Calculated properties

1. (100)-oriented orthorhombic HfSi2C3 surface (Imm2, orthorhombic), film thickness 9.6 Å: HLE16 computed E_gap 1.21 eV
2. Ta4Cr3WN4 (I4mm): hybrid DFT (HSE06) computed E_gap 0.00 eV
3. hexagonal NbAuAl (P-6m2, hexagonal): DFT (PBEsol) computed E_gap 0.00 eV
4. cubic Nb3Ni (Pm-3n, cubic): PBEsol+DMFT computed E_gap 0.00 eV
5. Sc3Pd2Cu (P4/mmm), (110) surface, 4.6 Å film: hybrid DFT (HSE06) computed E_gap 0.00 eV
6. Ba2PtAuAl4 (Amm2): hybrid DFT (HSE06) computed E_gap 0.00 eV
7. Mg2Cd2S3Te (R3m), (11-20) surface, 8.4 Å film: hybrid DFT (HSE06) computed E_gap 2.61 eV
8. (010)-oriented monoclinic Ag2SiTe3 surface (Cc, monoclinic), film thickness 19.9 Å: DFT (PBEsol) computed E_gap 0.37 eV